{"compound": "MoBr3 (molybdenum tribromide)", "space_group": "R-3c", "method": "r²SCAN+rVV10", "remark": "not the ground state", "net magnetization [Bohr magnetons per atom]": 0.75}
{"compound": "Sr3ZnAl3Si2", "space_group": "P-62m", "method": "TM", "theoretical VBM–CBM gap [eV]": 0.00}
{"compound": "AsAuKRb", "space_group": "Amm2", "method": "r2SCAN meta-GGA", "remark": "doubtful", "average ε_∞": 6.207, "mean long-wavelength refractive index": 2.491}
{"compound": "Co3Al2Ga", "space_group": "P-3m1", "method": "r2SCAN meta-GGA", "bulk modulus [GPa]": 201}
{"compound": "AgAs2Ga3Se2", "space_group": "P-4m2", "system": "+2.4% biaxial strain in the (110) plane", "method": "HSE06 hybrid DFT", "a-axis lattice constant [Å]": 4.006, "lattice constant c [Å]": 12.28, "volumetric mass density [g/cm³]": 5.271, "average nearest-neighbor distance ⟨d_NN⟩ [Å]": 2.497, "smallest first-neighbour distance of selenium [Å]": 2.468, "d_max from Se to its first coordination shell [Å]": 2.702}
{"compound": "Be2Cd3STe4", "space_group": "R3m", "method": "HSE06 hybrid DFT", "remark": "without LO-TO splitting", "maximum zone-center phonon frequency (no LO-TO splitting) [cm⁻¹]": 522}
{"compound": "Zr2As", "space_group": "I4/mmm", "system": "at 16 GPa", "method": "SevenNet-l3i5 (machine-learned potential)", "average volume per atom [Å³ per atom]": 17.9}
{"compound": "Al4InP4Sb", "space_group": "R3m", "system": "+3% uniaxial strain along [11-20]", "method": "M08-HX", "theoretical E_g (direct) [eV]": 3.502}
{"compound": "Hf2TiRu3Fe3Si3", "space_group": "Imm2", "method": "r2SCAN meta-GGA", "ΔH_f [eV atom⁻¹]": -0.60}
{"compound": "AsGa2In2P3", "space_group": "C2", "method": "r2SCAN meta-GGA", "mixing enthalpy with respect to I-42d InGaP2 and I-42d InGaAs2 [meV per atom]": 3.365}
{"compound": "Au3KNa2PSb", "space_group": "R3m", "system": "+1.6% biaxial strain in the (0001) plane, other dimensions held", "method": "PET-OMat-S (machine-learned potential)", "energy relative to the unstrained structure [meV per atom]": 2.228, "mean biaxial stress (tension positive) [GPa]": 0.827}
{"compound": "Gd3MgO", "space_group": "R-3m", "method": "optB88-vdW+U", "electronic density of states near the Fermi level (within about 0.4 eV) [states/eV per atom]": 0.723, "maximum site-projected spin moment [Bohr magnetons]": 6.992}
{"compound": "Zr2Ta3Nb3O12", "space_group": "P1", "method": "r²SCAN+D3(BJ)-ATM", "remark": "doubtful: it includes the strain energy of another functional's geometry", "ΔH_f [eV atom⁻¹]": -2.88}
{"compound": "AsLaNi", "space_group": "P63/mmc", "method": "PET-OMat-S (machine-learned potential)", "average volume per atom [Å³ per atom]": 20.6}
{"compound": "F6GaY", "space_group": "Fm-3m", "method": "DFT-LDA", "average volume per atom [Å³ per atom]": 16.2}
{"compound": "ScIrCo4", "space_group": "F-43m", "method": "GGA-PBEsol", "lowest optical-branch frequency at the BZ center (negative for an imaginary mode) [cm⁻¹]": 112.9}
{"compound": "Al5Co2", "space_group": "C2/m", "method": "r²SCAN+rVV10", "theoretical VBM–CBM gap [eV]": 0.00}
{"compound": "Br2GaI", "space_group": "P63/mmc", "system": "-1% biaxial strain in the (11-20) plane", "method": "HSE06 hybrid DFT", "theoretical VBM–CBM gap [eV]": 1.81}
{"compound": "VWSi2C4", "space_group": "P3m1", "method": "r²SCAN+SOC", "ΔH_f [eV atom⁻¹]": 0.00}
{"compound": "AgAuCuPSe4", "space_group": "I-4", "method": "r2SCAN meta-GGA", "volumetric mass density [g/cm³]": 6.417, "average nearest-neighbor distance ⟨d_NN⟩ [Å]": 2.374, "a-axis lattice constant [Å]": 5.909, "lattice constant c [Å]": 10.60, "Ag–neighbour distance averaged over the 4 closest atoms [Å]": 2.684, "Au–neighbour distance averaged over the 4 closest atoms [Å]": 2.593}
{"compound": "ScNbO4 (scandium niobate)", "space_group": "I41/a", "method": "GGA-PBEsol", "hole effective mass (harmonic mean over directions) [m_e]": 1.659, "max. Γ phonon freq. (computed cell) [cm⁻¹]": 775.4}
{"compound": "CGe2Si2Zr", "space_group": "Imm2", "system": "+3% biaxial strain in the (100) plane, other dimensions held", "method": "GGA-PBEsol", "lowest optical-branch frequency at the BZ center (negative for an imaginary mode) [cm⁻¹]": 51.29}
{"compound": "AuPt5", "space_group": "P4/mmm", "system": "+1.2% biaxial strain in the (001) plane", "method": "r2SCAN meta-GGA", "lowest optical-branch frequency at the BZ center (negative for an imaginary mode) [cm⁻¹]": 44.45}
{"compound": "MgRhRuZr", "space_group": "F-43m", "method": "HSE06 hybrid DFT", "remark": "without LO-TO splitting", "maximum zone-center phonon frequency (no LO-TO splitting) [cm⁻¹]": 306}